cesium bismuth oxide (Cs3BiO4) (Imm2, orthorhombic) by hybrid DFT (HSE06) => calculated smallest direct gap 3.64 eV, calculated band gap in the presence of spin-orbit coupling 3.63 eV, calculated smallest direct gap including spin–orbit coupling (SOC) 3.63 eV
intermetallic Sc4Co2Ru (R-3m, rhombohedral) by DFT (r2SCAN) => Vzz at the Co nucleus -0.26 ×10²¹ V/m², asymmetry parameter of the electric field gradient at Co 0.00, magnitude of the Co quadrupole coupling constant 2.69 MHz, position of the highest-frequency peak in the cobalt NQR spectrum 0.575 MHz, Vzz at the Ru nucleus 2.42 ×10²¹ V/m², asymmetry parameter of the electric field gradient at Ru 0.00